Computed values

r2SCAN predicts that orthorhombic CuPt2Co2 (space group Imm2, orthorhombic) has a formation energy of -0.03 eV per atom. HSE06 predicts that P substituting for O in AlVO4 (space group F-43m) (1 in 16) (remark: doubtful) has a calculated widest gap near the Fermi level of 2.325 eV. PBEsol predicts that neutral Sr_Gd in double perovskite RuGdSr2O6 (40-atom supercell) (remark: not the ground state) has a mean outward shift of the defect site's first shell of neighbours of 0.107 Å and a largest shift of a host atom of 0.158 Å. r2SCAN predicts that tetragonal In3PtBa (100) (space group I4mm, tetragonal) (t_film = 9.5 Å) has a mean distance to the nearest neighbour of 2.855 Å, a distance between the film's outermost nuclei of 7.604 Å and a shortest distance between two atoms of 2.680 Å. SevenNet-0 (machine-learned potential) gives tetragonal Bi2MgBa (space group P4/nmm, tetragonal) a volume of 35.7 Å³ per atom. HSE06 predicts that neutral O_i in orthorhombic Pd5RuNb2 (space group Pbam, orthorhombic) (32-atom supercell) has a density of states within about 0.4 eV of the Fermi level of 0.274 states/eV per atom. HSE06 predicts that orthorhombic rubidium hydrogen sulfide (100) (space group Cmcm, orthorhombic) (t_film = 4.9 Å) has a calculated band gap of 4.08 eV. HSE06 predicts that orthorhombic CrScO4 (space group Cmcm, orthorhombic) has a density of states within about 0.4 eV of the Fermi level of 0.001 states/eV per atom and a largest spin moment on one atom of 0.815 μB. PBEsol predicts that neutral v_Cu in hexagonal Al3CuLa2 (space group P6_3/mmc, hexagonal) (36-atom supercell, referenced to the pure elements) has a formation energy of 1.71 eV. HISS+SOC predicts that monoclinic AgTeI (space group C2/m, monoclinic) has a calculated band gap of 1.11 eV. r2SCAN+SOC gives hexagonal InPdPtLa (10-10) (space group P6_3mc, hexagonal) (t_film = 4.0 Å) a density of states within about 0.2 eV of the Fermi level of 0.709 states/eV per atom. AM05 gives Heusler SnCo2Mn a density of states within about 0.4 eV of the Fermi level of 0.478 states/eV per atom, a spin polarisation near the Fermi level of 37.85 % and a largest spin moment on one atom of 3.131 μB. When it is measured, the ordered moment is 4 μB (L2_1, for Mn). PBEsol predicts that tetragonal TiZrSi (100) (space group P4/nmm, tetragonal) (t_film = 9.4 Å) has a density of states within about 0.2 eV of the Fermi level of 1.167 states/eV per atom. PBEsol+DMFT gives tetragonal Al4Au5RhFe2 (space group I4/mmm, tetragonal) a calculated band gap of 0.00 eV. r2SCAN+rVV10 predicts that hexagonal NiCo2Ir (11-20) (space group P-6m2, hexagonal) (t_film = 3.9 Å) has a density of states within about 0.2 eV of the Fermi level of 0.773 states/eV per atom, a spin polarisation near the Fermi level of -56.30 % and a largest spin moment on one atom of 2.223 μB. r2SCAN predicts that trigonal Pd2LaBaAs2 (space group P-3m1, trigonal) has a density of states within about 0.4 eV of the Fermi level of 0.315 states/eV per atom.